Calculated properties

compound; theory; remark; result
the reaction CH3CH2C(C)(O)CHCC* → CH3CH2C(C)O* + CHCC* on Ru(10-15); harmonic transition-state theory on optB88-vdW//rev-vdW-DF2; the same calculation in rev-vdW-DF2 missed its lab check on barriers; "log10(kf/s⁻¹) at 200 °C 5.0; log10(kf/s⁻¹) at 300 °C 6.5; log10(kf/s⁻¹) at 400 °C 7.6; log10 of the reverse rate constant in s⁻¹ at 300 °C, per site at unit coverages 0.7"
CH3C(O)O* + O* → CH2C(O)O* + OH* on Mo(110); harmonic transition-state theory on rev-vdW-DF2; this method missed its lab check on barriers; "log10 of the forward rate constant in s⁻¹ at 200 °C, per site at unit coverages -1.2; log10 of the forward rate constant in s⁻¹ at 300 °C, per site at unit coverages 1.2; log10 of the forward rate constant in s⁻¹ at 400 °C, per site at unit coverages 2.9; log10 of the reverse rate constant in s⁻¹ at 300 °C, per site at unit coverages 9.1"